DFT results

1. OsCsF6 [F-43m]: r2SCAN average volume per atom 24 Å^3/atom
2. BiAu2La [P6_3/mmc]: r2SCAN average volume per atom 25 Å^3/atom